Simulation summary

At the r2SCAN level, the (010) surface plane of Zn$_3$V$_2$O$_8$ (zinc vanadium oxide) in Cmce, no. 64 shows a surface energy of 0.75 J/m2. At the r2SCAN level, the (011) surface plane of WTa$_6$La$_8$SiO$_{32}$ in P1, no. 1 shows a surface energy of 1.01 J/m2. According to r2SCAN+D4, the (101) surface plane of Ra$_2$P (radium phosphide) in I4/mmm, no. 139 has a surface energy of 0.20 J/m2. At the r2SCAN+rVV10 level, the (100) surface plane of PdAs$_2$ (palladium arsenide) in Pnnm, no. 58 shows a surface energy of 1.11 J/m2. At the r2SCAN+rVV10 level, the (111) surface of K2PbSnBr2Cl4 in P21/c, no. 14 shows a surface energy of 0.24 J/m2. According to r2SCAN, the (100) surface of Ca2GaNbO6 in P21/c has a surface energy of 1.33 J/m2. At the r2SCAN level, the (201) surface of GaSnSbO6 in P42nm (remark: may be polar) shows a surface energy of 1.63 J/m2. At the r2SCAN level, the (001) surface of Y8Al3AsO19 in P21 (another cut) (remark: may be polar) shows a surface energy of 1.33 J/m2. According to r2SCAN, the (001) surface plane of Sr$_2$CoO$_4$ (strontium cobalt oxide) in I4/mmm, no. 139 has a surface energy of 0.63 J/m2. At the r2SCAN level, the (112) surface of NbCu2Au15In2 in C2/m shows a surface energy of 1.00 J/m2. At the r2SCAN level, the (111) surface of KLiTlGaF6 in F-43m shows a surface energy of 0.33 J/m2. At the r2SCAN level, the (10-1) surface of Na15Sc7Ir8O30 in C2/m shows a surface energy of 1.41 J/m2. At the r2SCAN level, the (210) surface plane of Al$_8$Mg$_8$LaSrBaCsN$_{16}$ in I$\bar{4}$, no. 82 shows a surface energy of 1.28 J/m2. At the r2SCAN level, the (011) surface plane of Y$_3$Zr$_2$Sn$_2$Sb (yttrium zirconium tin antimonide) in Cmcm, no. 63 shows a surface energy of 1.33 J/m2. According to r2SCAN+rVV10, the (110) surface plane of FeSb$_8$B$_7$F$_{64}$ in Cm, no. 8 has a surface energy of 0.12 J/m2. According to r2SCAN, the (10-10) surface of TaPd3 in P63/mmc has a surface energy of 1.82 J/m2.